Calculated properties

Compound & Space group & System & Method & Result \\
\hline
tetragonal In$_4$As$_3$Sb & I-42m, No. 121 & - & PET-OMAD-S (machine-learned potential) & bulk modulus B 51 GPa \\
L11 PtCu & R-3m & at 3 GPa & DFT (r2SCAN) & mean density of states in a window of roughly ±0.2 eV centred on E$_F$ 0.382 states/eV per atom; Fermi velocity averaged over the Fermi surface 8.117 10⁵ m/s \\